Simulation summary

We ran LAK + a wind-force scattering model on the exchange of a solute Ag atom with a neighboring Ir vacancy in iridium (Fm-3m) (jump vector (0, 0.5, 0.5) in fractional coordinates, jump length 2.72 Å) (remark: the same calculation in r2SCAN missed its lab check; the calculated sign isn't robust; its sign is often wrong in transition metals) and found that its electron-wind coefficient K = Z*_wind ρ for current along the jump (negative for a push along the electron flow) is -1 μΩ cm. We ran RPBE + a wind-force scattering model on the exchange of a solute Ag atom with a neighboring Al vacancy in aluminium (Fm-3m) (jump vector (0, 0.5, 0.5) in fractional coordinates, jump length 2.83 Å) (remark: the same calculation in r2SCAN missed its lab check) and found that its electron-wind coefficient K = Z*_wind ρ for current along the jump (negative for a push along the electron flow) is -83 μΩ cm. We ran PBEsol + a wind-force scattering model on the exchange of a solute Co atom with a neighboring Ru vacancy in elemental ruthenium (P6_3/mmc) (jump vector (1, 1, 0) in fractional coordinates, jump length 2.7 Å) (remark: the same calculation in r2SCAN missed its lab check; the functionals differ widely; its sign is often wrong in transition metals) and found that its electron-wind coefficient K = Z*_wind ρ for current along the jump (negative for a push along the electron flow) is 44 μΩ cm. When the exchange of a solute Hf atom with a neighboring Ag vacancy in metallic silver (Fm-3m) (jump vector (0, 0.5, 0.5) in fractional coordinates, jump length 2.9 Å) is calculated with PBEsol + a wind-force scattering model (remark: the same calculation in r2SCAN missed its lab check), the electron-wind coefficient K = Z*_wind ρ for current along the jump (negative for a push along the electron flow) is -439 μΩ cm. We ran LAK + a wind-force scattering model on the exchange of a solute Nb atom with a neighboring Mo vacancy in molybdenum (Im-3m) (jump vector (0.5, 0.5, 0.5) in fractional coordinates, jump length 2.73 Å) (remark: the same calculation in r2SCAN missed its lab check; its sign is often wrong in transition metals) and found that its electron-wind coefficient K = Z*_wind ρ for current along the jump (negative for a push along the electron flow) is 76 μΩ cm. When the jump of one solute Ti atom into a neighboring Rh vacancy in Rh (Fm-3m) (2.69 Å jump with fractional vector 0, 0.5, 0.5) is calculated with PBEsol + a wind-force scattering model (remark: the same calculation in r2SCAN missed its lab check; its sign is often wrong in transition metals), the electron-wind coefficient K = Z*_wind ρ for current along the jump (negative for a push along the electron flow) is 78 μΩ cm. We ran r2SCAN + a wind-force scattering model on the exchange of a solute In atom with a neighboring Nb vacancy in columbium (Im-3m) (jump vector (0.5, 0.5, 0.5) in fractional coordinates, jump length 2.86 Å) (remark: this method missed its lab check; its sign is often wrong in transition metals) and found that its electron-wind coefficient K = Z*_wind ρ for current along the jump (negative for a push along the electron flow) is 69 μΩ cm. When the exchange of a solute Mo atom with a neighboring Ta vacancy in elemental tantalum (Im-3m) (jump vector (0.5, 0.5, 0.5) in fractional coordinates, jump length 2.86 Å) is calculated with LAK + a wind-force scattering model (remark: the same calculation in r2SCAN missed its lab check; its sign is often wrong in transition metals), the electron-wind coefficient K = Z*_wind ρ for current along the jump (negative for a push along the electron flow) is 96 μΩ cm.